DFT results

With r2SCAN meta-GGA, we obtain for cesium yttrium fluoride (Cs$_2$YF$_5$) [P4/mmm] a mean atoms-in-molecules (AIM) basin volume for Cs of 37.1 Å3, a mean atoms-in-molecules (AIM) basin volume for Y of 11.9 Å3 and a mean atoms-in-molecules (AIM) basin volume for F of 18.2 Å3.

With r2SCAN meta-GGA, we obtain for Sr3AgSn2 [Pnma] a mean atoms-in-molecules (AIM) basin volume for Sr of 23.4 Å3, a mean atoms-in-molecules (AIM) basin volume for Ag of 30.3 Å3 and a mean atoms-in-molecules (AIM) basin volume for Sn of 53.0 Å3.